Cu2P (Fm-3m) by PET-OMat-S (machine-learned potential) => polycrystalline longitudinal sound velocity 5.351 km/s, S-wave velocity of the polycrystalline material 2.817 km/s, Debye temperature from elastic constants 391.8 K
AlFe₄Ge₃ (Im-3m, cubic) by PBEsol => polycrystalline longitudinal sound velocity 6.306 km/s, S-wave velocity of the polycrystalline material 3.371 km/s, Debye temperature from elastic constants 498.1 K
SnSiGe₃ (C2/m, monoclinic) by PET-OMAD-S (machine-learned potential) => polycrystalline longitudinal sound velocity 4.575 km/s, S-wave velocity of the polycrystalline material 2.547 km/s, Debye temperature from elastic constants 291.8 K
In₃BN₄ (P-43m, cubic) by PET-OMat-S (machine-learned potential) => polycrystalline longitudinal sound velocity 6.204 km/s, S-wave velocity of the polycrystalline material 3.426 km/s, Debye temperature from elastic constants 485.5 K
CdBe₃Te₄ (Cm, monoclinic) by r2SCAN => polycrystalline longitudinal sound velocity 4.170 km/s, S-wave velocity of the polycrystalline material 2.346 km/s, Debye temperature from elastic constants 263.4 K
SnAuZrHf₅ (Pmm2, orthorhombic) by PBEsol => polycrystalline longitudinal sound velocity 4.087 km/s, S-wave velocity of the polycrystalline material 2.309 km/s, Debye temperature from elastic constants 280.2 K
MoWHfTa (F-43m, cubic) by PET-OMat-S (machine-learned potential) => polycrystalline longitudinal sound velocity 4.061 km/s, S-wave velocity of the polycrystalline material 1.678 km/s, Debye temperature from elastic constants 217.2 K
NbTaY₂O₈ (P2, monoclinic) by HSEsol+SOC => polycrystalline longitudinal sound velocity 6.402 km/s, S-wave velocity of the polycrystalline material 3.451 km/s, Debye temperature from elastic constants 502.6 K
Ir₃Ti (R-3m, rhombohedral) by PET-OMAD-S (machine-learned potential) => polycrystalline longitudinal sound velocity 5.404 km/s, S-wave velocity of the polycrystalline material 3.145 km/s, Debye temperature from elastic constants 430.4 K
SnIrRuMg (F-43m, cubic) by PET-OMat-S (machine-learned potential) => polycrystalline longitudinal sound velocity 5.044 km/s, S-wave velocity of the polycrystalline material 2.796 km/s, Debye temperature from elastic constants 368.5 K
Pd3Pt3Cu2 (Immm) by HSE06 => polycrystalline longitudinal sound velocity 4.369 km/s, S-wave velocity of the polycrystalline material 2.099 km/s, Debye temperature from elastic constants 289.9 K
CsYIn2Br5Cl (P1) by HSE06 => polycrystalline longitudinal sound velocity 1.938 km/s, S-wave velocity of the polycrystalline material 0.687 km/s, Debye temperature from elastic constants 66.93 K
NiNbGe (F-43m, cubic) by MACE-MPA-0 (machine-learned potential) => polycrystalline longitudinal sound velocity 5.718 km/s, S-wave velocity of the polycrystalline material 2.916 km/s, Debye temperature from elastic constants 388.0 K
ZnPt₃VNb (I4/mmm, tetragonal) by PBEsol => polycrystalline longitudinal sound velocity 5.062 km/s, S-wave velocity of the polycrystalline material 2.739 km/s, Debye temperature from elastic constants 372.6 K
BGaAl3As5 (Imm2) by PBEsol => polycrystalline longitudinal sound velocity 5.727 km/s, S-wave velocity of the polycrystalline material 3.266 km/s, Debye temperature from elastic constants 392.7 K
ZrTi2Os3 (P-3m1) by PBEsol => polycrystalline longitudinal sound velocity 5.499 km/s, S-wave velocity of the polycrystalline material 2.994 km/s, Debye temperature from elastic constants 400.4 K
In2SiGeO6 (P31m) by HSE06 => polycrystalline longitudinal sound velocity 6.206 km/s, S-wave velocity of the polycrystalline material 3.272 km/s, Debye temperature from elastic constants 451.3 K
Lu₂AsPO₈ (I-4m2, tetragonal) by PBEsol => polycrystalline longitudinal sound velocity 5.967 km/s, S-wave velocity of the polycrystalline material 3.143 km/s, Debye temperature from elastic constants 455.9 K
AlGaSb₂ (Pmm2, orthorhombic) by LDA => polycrystalline longitudinal sound velocity 4.447 km/s, S-wave velocity of the polycrystalline material 2.518 km/s, Debye temperature from elastic constants 274.5 K
AuSnSb (P213) by PET-OMat-S (machine-learned potential) => polycrystalline longitudinal sound velocity 3.143 km/s, S-wave velocity of the polycrystalline material 1.286 km/s, Debye temperature from elastic constants 146.9 K
NiIrW₆ (Pm-3, cubic) by MACE-MPA-0 (machine-learned potential) => polycrystalline longitudinal sound velocity 5.066 km/s, S-wave velocity of the polycrystalline material 2.478 km/s, Debye temperature from elastic constants 335.4 K
Be₄Te₃O (P-43m, cubic) by AM05 => polycrystalline longitudinal sound velocity 5.160 km/s, S-wave velocity of the polycrystalline material 3.005 km/s, Debye temperature from elastic constants 383.1 K
Ti6MoW3Al2 (I4mm) by PBEsol => polycrystalline longitudinal sound velocity 5.299 km/s, S-wave velocity of the polycrystalline material 2.676 km/s, Debye temperature from elastic constants 356.8 K
rock-salt calcium telluride by PBEsol => polycrystalline longitudinal sound velocity 4.088 km/s, S-wave velocity of the polycrystalline material 2.386 km/s, Debye temperature from elastic constants 250.2 K